1. substitutional Si on the C site near the SiO2/4H-SiC(11-20) interface, on the 4H-SiC side, 0.5 Å from interface 1, site with 4 Si nearest neighbors: DFT-r2SCAN (remark: one site in one model; a metastable level in HSE06; includes a wider rearrangement of the stack; involves a charge that breaks a bond of the interface's own; the same calculation in HSE06 missed its lab check) Fermi level above the 4H-SiC VBM at which charge states +2 and +1 have equal formation energy 0.18 eV, Fermi level above the 4H-SiC VBM at which charge states +1 and 0 have equal formation energy 0.61 eV, Fermi level above the 4H-SiC VBM at which charge states 0 and -1 have equal formation energy 2.38 eV, Fermi level above the 4H-SiC VBM at which charge states -1 and -2 have equal formation energy 2.48 eV